Simulation summary

[r2SCAN+rVV10] defect chalcopyrite CdGa₂Se₄ [#82]: calculated density = 5.28 g/cc, ΔE vs. competing phases = -18 meV/atom, cohesive energy of the solid = 3.33 eV/atom [experiment: density 5.32 g/cm³ (defect chalcopyrite)]
[vdW-DF3-opt2] CdI2-type ZrSe₂: calculated density = 5.54 g/cc, ΔE vs. competing phases = -85 meV/atom [experiment: density 5.47 g/cm³]
[DFT (r2SCAN)] NiPd₄ [#139]: calculated density = 11.36 g/cc, ΔE vs. competing phases = 2 meV/atom, cohesive energy of the solid = 4.23 eV/atom, density of states at the Fermi level = 0.95 per eV per atom
[r2SCAN+rVV10] NaHoCl4 [P2/c]: calculated density = 3.46 g/cc, ΔE vs. competing phases = 9 meV/atom
[DFT (r2SCAN)] AuBe5-type HfNi₅: calculated density = 10.81 g/cc, ΔE vs. competing phases = 19 meV/atom, cohesive energy of the solid = 5.25 eV/atom, density of states at the Fermi level = 0.71 per eV per atom
[DFT (r2SCAN)] half-Heusler MnNiSb [#216]: calculated density = 7.64 g/cc, ΔE vs. competing phases = -119 meV/atom, cohesive energy of the solid = 3.84 eV/atom, density of states at the Fermi level = 0.29 per eV per atom [experiment: density 7530 kg/m³ (C1_b half-Heusler)]
[DFT (r2SCAN)] Pd₁₃Ga₂ [#2]: calculated density = 11.37 g/cc, ΔE vs. competing phases = 24 meV/atom, cohesive energy of the solid = 4.18 eV/atom, density of states at the Fermi level = 1.13 per eV per atom
[revTPSS] Mn₃Ni [#139]: calculated density = 8.43 g/cc, density of states at the Fermi level = 0.76 per eV per atom
[DFT (r2SCAN)] TiVGaN [#164]: calculated density = 6.21 g/cc, ΔE vs. competing phases = 37 meV/atom, cohesive energy of the solid = 5.34 eV/atom, density of states at the Fermi level = 0.45 per eV per atom
[r2SCAN+U+rVV10] ScVO₃ [#73]: calculated density = 4.32 g/cc, ΔE vs. competing phases = 13 meV/atom
[DFT (r2SCAN)] Ti₃N₂ [#167]: calculated density = 5.12 g/cc, ΔE vs. competing phases = 55 meV/atom, cohesive energy of the solid = 6.35 eV/atom, density of states at the Fermi level = 0.39 per eV per atom
[DFT (r2SCAN)] ZrTaN₃ [#73]: calculated density = 8.48 g/cc, ΔE vs. competing phases = -16 meV/atom, cohesive energy of the solid = 7.14 eV/atom
[DFT (r2SCAN)] HfTiO4 [P21212]: calculated density = 7.15 g/cc, ΔE vs. competing phases = 44 meV/atom, cohesive energy of the solid = 7.25 eV/atom [experiment: HfTiO4 (Pbcn): density 7.21 g/cm³]
[DFT (r2SCAN)] NiHf2N2 [I4/mmm]: calculated density = 12.62 g/cc, ΔE vs. competing phases = -25 meV/atom, cohesive energy of the solid = 6.95 eV/atom, density of states at the Fermi level = 0.33 per eV per atom
[DFT (r2SCAN)] Sc2CuS [R-3m]: calculated density = 4.21 g/cc, ΔE vs. competing phases = 130 meV/atom, cohesive energy of the solid = 4.78 eV/atom, density of states at the Fermi level = 0.59 per eV per atom
[DFT (r2SCAN)] SrPd₃O₆ [#65]: calculated density = 6.89 g/cc, ΔE vs. competing phases = -2 meV/atom, cohesive energy of the solid = 4.21 eV/atom, density of states at the Fermi level = 0.07 per eV per atom
[DFT (r2SCAN)] double perovskite Bi₂NiMnO₆ [#14]: calculated density = 9.06 g/cc, ΔE vs. competing phases = 27 meV/atom, cohesive energy of the solid = 4.44 eV/atom
[DFT (r2SCAN)] cubic Sc₂O₃ [#206], nonmagnetic calculation: calculated density = 3.85 g/cc, cohesive energy of the solid = 7.17 eV/atom [experiment: Sc2O3 (Ia-3): cohesive energy 7.07 eV per atom (heats of formation); Sc2O3 (cubic, Ia-3): density 3.86 g/cm³ (293 K)]
[DFT (r2SCAN)] Cs2Al2O(PO4)2 [P-1]: calculated density = 3.48 g/cc, ΔE vs. competing phases = -41 meV/atom, cohesive energy of the solid = 5.52 eV/atom [experiment: Cs2Al2O(PO4)2 (triclinic): density 3.502 g/cm³ (single crystal, calculated from X-ray cell)]
[DFT (r2SCAN)] YMg₂Fe₉ [#166]: calculated density = 6.04 g/cc, ΔE vs. competing phases = 103 meV/atom, cohesive energy of the solid = 4.05 eV/atom, density of states at the Fermi level = 0.73 per eV per atom
[DFT (r2SCAN)] Ti₅Co [#63]: calculated density = 5.19 g/cc, ΔE vs. competing phases = 93 meV/atom, cohesive energy of the solid = 4.73 eV/atom, density of states at the Fermi level = 1.09 per eV per atom
[DFT (r2SCAN)] Mg₃MnTe₄ [#115]: calculated density = 3.99 g/cc, ΔE vs. competing phases = 8 meV/atom, cohesive energy of the solid = 3.12 eV/atom
[r2SCAN+U+rVV10] lanthanum orthoferrite (LaFeO₃): calculated density = 6.66 g/cc, ΔE vs. competing phases = -101 meV/atom [experiment: density 6.63 g/cm³ (orthorhombic)]
[DFT (r2SCAN)] CaAg₂Te₂ [#164]: calculated density = 6.15 g/cc, ΔE vs. competing phases = 16 meV/atom, cohesive energy of the solid = 3.29 eV/atom